Simulation summary

clean Cu(111), W atom (bonded to 4 N) of intact adsorbed W(NtBu)2(NMe2)2, coverage = 0.67/nm2 by r2SCAN ΔSCF on r2SCAN+rVV10 geometries (remark: not checked against measurements; less sure for a transition metal in a compound) -> core-level W 4f7/2 binding-energy shift (relative to W bonded to 4 N in gaseous W(NtBu)2(NMe2)2, after adding the adsorbate-free surface's work function) -0.13 eV, initial-state part of the W 4f7/2 shift (relative to W bonded to 4 N in gaseous W(NtBu)2(NMe2)2, after adding the adsorbate-free surface's work function) 2.07 eV, final-state (screening) part of the W 4f7/2 shift (relative to W bonded to 4 N in gaseous W(NtBu)2(NMe2)2, after adding the adsorbate-free surface's work function) -2.20 eV
clean W(110), W atom (in F3W; bonded to 3 F, and to 2 W of the surface) of the adsorbed product of the step WF4* → WF3* + F* (earlier: WF6 dissociates at its bond to F, then the fragment gives F to the face), coverage = 0.88/nm2 by PBEsol ΔSCF on r2SCAN+rVV10 geometries (remark: not checked against measurements; the product may have lower forms; less sure for a transition metal in a compound) -> core-level W 4f7/2 binding-energy shift (relative to W bonded to 6 F in gaseous WF6, after adding the adsorbate-free surface's work function) -8.35 eV
bare Co(0001), W atom (in Cl4W; bonded to 4 Cl, and to 4 Co of the surface) of the adsorbed product of the step WCl5 → WCl4* + Cl*, coverage 1.19 per nm² by r2SCAN ΔSCF on r2SCAN+rVV10 geometries (remark: not checked against measurements; the program warned about the relaxation's electronic state; the product may have lower forms; about the mean of a spin-split line; may include a change of magnetic state; less sure for a transition metal in a compound) -> core-level W 4f7/2 binding-energy shift (relative to W bonded to 6 F in gaseous WF6, after adding the adsorbate-free surface's work function) -8.88 eV, final-state (screening) part of the W 4f7/2 shift (relative to W bonded to 6 F in gaseous WF6, after adding the adsorbate-free surface's work function) -4.62 eV
hydroxylated monoclinic HfO2(-111), with 2.3 terminal OH and 2.3 bridging OH per nm², W atom (bonded to 4 N, and to O of the surface) of intact adsorbed W(NtBu)2(NMe2)2, coverage 0.57 per nm² by HSE06 ΔSCF on r2SCAN+rVV10 geometries (remark: not checked against measurements; at best metastable, as a reacted form is lower; less sure for a transition metal in a compound) -> core-level W 4f7/2 binding-energy shift (relative to W bonded to 4 N in gaseous W(NtBu)2(NMe2)2) 0.33 eV